Computed values

RbLi2AsBr6 (R-3) / PET-OMat-S (machine-learned potential) / frequency of the lowest Γ-point optical mode (negative values denote imaginary frequencies) 37.06 cm^-1
TiNb5In2 (I4/mmm) / PET-OMAD-S (machine-learned potential) (remark: without LO-TO splitting) / highest phonon wavenumber at q = 0 (without LO–TO splitting) 242 cm^-1